Simulation summary

Task: estimate the DFT (PBEsol) result for the Mo impurity on the (111) surface of cubic Cu (Fm-3m) (unreconstructed, with the B step (close-packed, with a triangular microfacet), on the vicinal (332) surface with terraces 11.7 Å wide, one Mo per 7.6 Å of step, with Mo attached to the step as an adatom).
Answer: height relative to the unrelaxed step edge -0.10 Å, signed horizontal distance from the ideal, unrelaxed step edge (downhill positive) 2.16 Å and minimum Mo-Cu distance 2.49 Å